Task: estimate the DFT-r2SCAN result for Li₃AgNp₂S₆ in C2/m.
Answer: distance to the next valence band of its spin 0.02 eV

Task: estimate the r²SCAN+U result for MnP2O6 in C2/c.
Answer: distance to the next valence band of its spin 0.00 eV

Q: What does DFT-r2SCAN give for Hg₂PdNpO₆ in C2/m?
A: The distance to the next valence band of its spin is 0.00 eV.

Q: What does r²SCAN+rVV10 give for NpBr₂Cl₂ in Cmmm?
A: The distance to the next valence band of its spin is 0.01 eV.